Calculated properties

Compound	System	Functional	Remark	ΔE_form (ref. Ru(s), CH4(g), H2O(g), H2(g)) [eV]
Ru(CH3C(O)CHC(CH2)O)(acac)(CO)2 adsorbed on Ru(10-15)	acac: acetylacetonate	RPBE//rev-vdW-DF2	the same calculation in rev-vdW-DF2 missed its lab check	15.82